Simulation summary

WTiZr₃Si₃ in #188, Sc dopant on a Zr site, 1/12 substitution / PBEsol / substitution energy: 0.02 eV
Ru₃Nb₂Ca in #123, Mn dopant on a Ru site (14-fold site), 1/12 substitution / r²SCAN / substitution energy: 0.80 eV
Y3Ag3Ga8 in C2/m, Zr substituting for Y (17-fold site), 1 in 6 / r²SCAN-L (remark: doubtful: it includes the strain energy of another functional's geometry) / substitution energy: 1.23 eV
CZTS in #31, Bi dopant on a S site (site 3 of 3), 1/16 substitution / LDA (remark: doubtful: it includes the strain energy of another functional's geometry) / substitution energy: 2.69 eV
LiNbO3-type ULiO₃, Hg dopant on a Li site, 1/8 substitution / PBEsol / substitution energy: 4.17 eV
ZnBa₂O₃ in #15, Sc dopant on a Ba site (site 2 of 2), 1/8 substitution / PBEsol / substitution energy: 0.34 eV
RuV₈ in #139, Cr dopant on a vanadium site (next to 2 Ru and 6 V), 1/24 substitution / PBEsol / substitution energy: 0.11 eV
ScBa₂P₂ in #15, Se dopant on a P site, 1/12 substitution / HSE06 / substitution energy: -0.45 eV
TaHf₂S₄Se₂ in #164, Bi dopant on a S site (site 2 of 2), 1/16 substitution / vdW-DF-C09 (remark: doubtful: it includes the strain energy of another functional's geometry) / substitution energy: 3.62 eV
LiAlTe2 in I-42d, Co substituting for Al, 1 in 10 / r²SCAN+rVV10 / substitution energy: 2.45 eV
Zn₂PdCaGe in #5, Au dopant on a Zn site (5-fold site), 1/10 substitution / r²SCAN (remark: doubtful: the cells may differ in a second way, such as a distortion that only some of them made, so their differences needn't come from the stated change) / substitution energy: -0.44 eV
AlIn₃Sc₄N₈ in #25, C dopant on a N site (site 3 of 6), 1/16 substitution / SevenNet-l3i5 (machine-learned potential) / substitution energy: 2.70 eV
stannite copper cadmium tin sulfide in #121, Si dopant on a S site, 1/16 substitution / MACE-MPA-0 (machine-learned potential) / substitution energy: 1.81 eV
magnesium tantalate in #136, Ru dopant on a Ta site, 1/8 substitution / HSE06 (remark: doubtful: it includes the strain energy of another functional's geometry) / substitution energy: 7.63 eV
AuAg2S2 in I4/mmm, Se substituting for S, 1 in 10 / HSE06+D3(BJ) / substitution energy: 0.16 eV
Pd₈Sc₂Te in #123, Ta dopant on a Sc site, 1/6 substitution / HSE06 / substitution energy: 1.87 eV